Calculated properties

r2SCAN on HSE06 geometries predicts that Y at the Si position (Y_Si) in low quartz (O2Si) (charge +1, spin 1, about C1 symmetry, nucleus: Si with 4 O at 1.60 to 1.66 Å, 1.66 Å from the atom with the most spin) (remark: a lower, rearranged state exists; the isotropic part lacks core polarization) has an A_iso(²⁹Si) of 19.7 MHz and an axial component b of the ²⁹Si hyperfine tensor (A∥ = a + 2b) of 0.61 MHz. r2SCAN-D4//ωB97X-D3(BJ) gives the gas-phase dissociative ionization e⁻ + StBu → tBu + S⁺ + 2 e⁻ (parent molecule: tert-butanethiyl radical) (remark: not checked against measurements) a thermochemical reaction threshold ΔE(0 K) of 13.18 eV. DFT-r2SCAN predicts that Hf0.5Zr0.5O2 (polar orthorhombic Pca2₁) doped with Ga on 6.25% of the cation sublattice and charge-balanced by vacancies on 1.56% of O sites (clamped to the polar phase's (111) plane at +1% biaxial strain, in its own lowest orientation, one quasi-random Hf15Zr15Ga2O63 cell) (remark: not checked against measurements) has a shortest pseudocubic lattice parameter of 5.052 Å, a median of the three pseudocubic lattice parameters of 5.084 Å and a max(apc, bpc, cpc) of 5.290 Å. DD-PBE0 on r2SCAN+rVV10 geometries predicts that Hf-doped SrTiO3 perovskite (1 Hf replacing Ti per 4 f.u.) ((001) film clamped to the lattice of SrRuO3, space group P4) (remark: not checked against measurements; functionals give different space groups; for one orientation of the dopants) has a computed band gap of 3.68 eV. HSE06 on r2SCAN+rVV10 geometries gives polar orthorhombic (Pca21) HfO2 with Sc on 12.5% of the cation sites and Nb on 12.5% of the cation sites (stress-free, one quasi-random Hf24Sc4Nb4O64 cell, uniform polarization reversal with oxygen crossing the cation planes, through Pbcm) a computed band gap (at the transition state) of 4.54 eV. CCSD(T)//PBE0-D3(BJ) predicts that the gas-phase reaction GeCl4 + HF → GeFCl3 + HCl (remark: not checked against measurements; the barrier from the reactants' complex may be much higher) has a ΔH‡ (298 K), one step, relative to separated reactants of 127.7 kJ mol⁻¹. DFT-HSE06 predicts that Re on Ga's site in beta-Ga2O3 [C2/m] (in its lowest form at each charge) (remark: not checked against measurements) has a trap level Et − Ev (2+/1+) of 1.79 eV, a ∂(ε(+2/+1) − E_VBM)/∂P of 2 meV/GPa and a pressure coefficient of the depth of the (+2/+1) charge transition level below the conduction band edge of 45 meV/GPa. r2SCAN+rVV10//rev-vdW-DF2 gives the reaction CHCHCHCHCHO* → CHCHCHCCHO* + H* on Cu(111) (remark: not checked against measurements) a ΔrE for separately adsorbed species of 0.52 eV.